DFT results

Compound  Space group  Theory  Electronic contribution to the dielectric constant from r2SCAN
AgZnGaTe<sub>3</sub>  I-42d, #122  r²SCAN  9.35
SrCa3La2Sb2O12  P1  r²SCAN  3.79
CsAgPSe<sub>3</sub>  P2<sub>1</sub>/c, #14  r²SCAN  5.21
LiAlGeSe<sub>4</sub>  I-4, #82  r²SCAN  5.81
In<sub>3</sub>AsTe<sub>3</sub>  Cm, #8  r²SCAN  10.98
defect chalcopyrite cadmium gallium telluride  I-4, #82  r²SCAN  8.99
Nb<sub>2</sub>Se<sub>9</sub>  P-1, #2  r²SCAN  8.49
K6OI4  R-3c  r²SCAN  2.75
CsTaWO6  Imma  r²SCAN  4.85
Lu<sub>6</sub>WO<sub>12</sub>  R-3, #148  r²SCAN  4.38
Mg<sub>2</sub>Ge<sub>3</sub>O<sub>8</sub>  C2/m, #12  r²SCAN  3.28
BaTeS3  Pnma  r²SCAN  5.93